Simulation summary

According to r2SCANh, V2AlC MAX phase [P63/mmc] (remark: the same as without the splitting, since it is a metal in r²SCANh) has a highest zone-center phonon frequency with LO-TO splitting of 710 cm^-1.

According to revPBE, B1 strontium monoxide has a highest zone-center phonon frequency with LO-TO splitting of 437 cm^-1 and a zone-centre longitudinal optic mode frequency of 437 cm^-1. When SrO (Fm-3m) is measured, the zone-centre LO phonon is 487 cm⁻¹ (approximate, from high-frequency cut-off, second-order Raman).

According to r2SCAN+D4, orthorhombic YFO (remark: with HSE06's ε∞) has a highest zone-center phonon frequency with LO-TO splitting of 694 cm^-1.

At the rev-vdW-DF2 level, inverse spinel diiron nickel tetraoxide [Imma, No. 74] (remark: the same as without the splitting, since it is a metal in rev-vdW-DF2) shows a highest zone-center phonon frequency with LO-TO splitting of 611 cm^-1.

According to DFT-HSE06, titanium trisulphide (TiS₃) [P2₁/m, No. 11] has a highest zone-center phonon frequency with LO-TO splitting of 592 cm^-1.

According to PBE0, lithium metagermanate (Li₂GeO₃) [Cmc2₁, No. 36] has a highest zone-center phonon frequency with LO-TO splitting of 913 cm^-1.

According to BLYP, B1 sodium iodide has a highest zone-center phonon frequency with LO-TO splitting of 152 cm^-1 and a zone-centre longitudinal optic mode frequency of 152 cm^-1. In the lab, it shows a zone-centre LO phonon of 170 cm⁻¹ (at 77 or 295 K).

According to DFT-PBEsol, diamond cubic elemental silicon has a highest zone-center phonon frequency with LO-TO splitting of 509 cm^-1. Experiment gives Si (Fd-3m) a zone-centre LO phonon of 63 meV, or 508 cm⁻¹ (300 K).

At the PET-OMAD, harmonic, on a structure that the potential relaxed and DFT didn't level, hcp elemental magnesium [P6₃/mmc, No. 194] (remark: the same as without the splitting, since it has no polar mode) shows a highest zone-center phonon frequency with LO-TO splitting of 251 cm^-1.

According to rev-vdW-DF2, strontium iron arsenide (SrFe₂As₂) [I4/mmm, No. 139] (remark: the same as without the splitting, since it is a metal in rev-vdW-DF2) has a highest zone-center phonon frequency with LO-TO splitting of 292 cm^-1.

At the HSEsol level, huanzalaite (magnesium wolframate) shows a highest zone-center phonon frequency with LO-TO splitting of 957 cm^-1.

According to DFT-PBE, zinc-blende GaP [F-43m] has a highest zone-center phonon frequency with LO-TO splitting of 379 cm^-1 and a zone-centre longitudinal optic mode frequency of 379 cm^-1. In experiments on GaP (F-43m), the zone-centre LO phonon is 403 cm⁻¹ (zincblende, Raman).

At the BEEF-vdW level, rock-salt europium monotelluride (remark: the same as without the splitting, since it is a metal in BEEF-vdW) shows a highest zone-center phonon frequency with LO-TO splitting of 97.9 cm^-1. In experiments on EuTe (phase not stated), the zone-centre LO phonon is 145 cm⁻¹ (1.8 K, resonant Raman scattering).

At the HSEsol level, ruthenia (RuO₂) [P4₂/mnm, No. 136] shows a highest zone-center phonon frequency with LO-TO splitting of 810 cm^-1.

At the DFT-r2SCAN level, KV₄O₁₀ [Cmcm, No. 63] (remark: the same as without the splitting, since it is a metal in r²SCAN) shows a highest zone-center phonon frequency with LO-TO splitting of 1080 cm^-1.

According to r2SCAN+D3, K2NiF4-type distrontium titanate has a highest zone-center phonon frequency with LO-TO splitting of 740 cm^-1.